Simulation summary

Cd$_{3}$HgSeS$_{3}$ (space group Amm2) | PET-OMat-S (machine-learned potential) | bulk modulus: 50 GPa
Pd$_{2}$InGa (space group P6$_{3}$/mmc) | r²SCAN+SOC (remark: doubtful: it includes the strain energy of another functional's geometry) | formation energy: -0.6 eV atom⁻¹
ZrPd6Au2 (space group C2/m), (100) surface, 12.6 Å film | BLYP | electron work function: 4.4 eV
La2CuSi (space group R3m) | r²SCAN | DOS within ~0.2 eV of E$_{F}$: 0.705 states/eV per atom | average Fermi velocity: 3.518 10⁵ m/s
AgSbSe3 (space group C2/m), (100) surface, 6.8 Å film | MS1 (remark: doubtful) | electron work function: 5.1 eV
Ga5PAs4 (space group I-4m2), (100) surface, 4.0 Å film | SevenNet-l3i5 (machine-learned potential) | γ$_{surf}$: 0.5 J/m²
NaZnP (space group P6$_{3}$/mmc), Ga substitutional on Zn (GaZn), 1 in every 8 substituted | r²SCAN | substitutional energy: 1.2 eV
Mg2B (space group C2/m), (100) surface, 10.8 Å film | HSE12s (remark: doubtful: it includes the strain energy of another functional's geometry) | γ$_{surf}$: 1.1 J/m²
CsCr$_{5}$S$_{8}$ (space group C2/m), Cl substitutional on S (ClS) (site 1 of 4), 6.25% Cl-doped | r²SCAN (remark: not the ground state) | calculated largest gap near E$_{F}$: 0.669 eV | calculated highest occupied to lowest unoccupied eigenvalue gap: 0.000 eV
PdAuO$_{2}$ (space group P6$_{3}$/mmc), Ga substitutional on Au (GaAu), 1 in every 8 substituted | HSE06 | substitutional energy: -1.4 eV
ScBi3O6 (space group P21/c), neutral Sc vacancy, 40-atom cell | r²SCAN | mean radial displacement of the defect's first coordination shell (positive outward): 0.222 Å | maximum displacement of a host atom from its unrelaxed position: 0.513 Å
CsFeMo2O8 (space group P-3), neutral antisite Fe on the Mo sublattice (FeMo), supercell of 36 atoms | PBEsol+DMFT (remark: not the ground state) | long-time d-shell moment in the paramagnet (maximum over sites): 4.590 μB | largest instantaneous d-shell moment m$_{inst}$: 4.634 μB
ZrTi$_{3}$Pt$_{4}$Si$_{4}$ (space group Pm), neutral Zr antisite on the Pt site (ZrPt) (site 2 of 4), 24-atom simulation cell, with respect to the elemental phases | HSE06 (remark: doubtful: it includes the strain energy of another functional's geometry) | formation energy E$_{f}$: 2.9 eV
MgCeNi$_{4}$ (space group F$\bar{4}$3m), Fe substitutional on Ni (FeNi), 1 in every 32 substituted | HSE06 (remark: doubtful: the moment doesn't fit the electron count, so bands are partly filled on this k-mesh) | calculated highest occupied to lowest unoccupied eigenvalue gap: 0.000 eV | net spin magnetisation per cell: 5.247 μB | maximum local spin moment: 3.048 μB
Ta$_{5}$Pd (space group P4/mmm), neutral interstitial H atom (H$_{i}$), 24 atoms/cell | HSE06 | DOS within ~0.4 eV of E$_{F}$: 0.705 states/eV per atom
Al$_{2}$Te$_{3}$ (space group I4$_{1}$md) | GW (G₀W₀@r²SCAN) | calculated band-gap energy: 2.9 eV; vs experiment: Al2Te3 (phase not stated): band gap 2.4 eV